Computed values

compound	space group	case	functional	remark	result
c-indium oxide	-	substitutional Tc on the In site (Tc_In), 6-fold O-coordinated In site, mean distance 2.19 Å, total magnetic moment 2 μB for q = +2 and 3 μB for q = +1, metastable configuration for q = +1	r2SCAN	such energies were too low in their lab check	vertical electron photoionization energy of the defect in charge state +1 1.46 eV
beta-gallium oxide	C2/m	substitutional P on the O site (P_O), 3-fold Ga-coordinated O site, mean distance 1.87 Å, total magnetic moment 1 μB for q = +2 and 0 μB for q = +1, metastable configuration for q = +2	r2SCAN	one charge is never the lowest (negative U); the host also self-traps holes; such energies were too low in their lab check	optical ionization energy (vertical) for hole detrapping from charge +2 1.36 eV
ordered Hf0.5Zr0.5O2	Pc	substitutional C on the O site (C_O), at an O site coordinated by 1 Hf and 2 Zr (mean distance 2.11 Å), magnetic moment 0 μB in charge state 0 and 1 μB in charge state -1, metastable configuration in charge state -1	HISS	one charge is never the lowest (negative U); a lower electronic state was found; such values missed their lab check	vertical electron photoionization energy of the defect in charge state -1 4.28 eV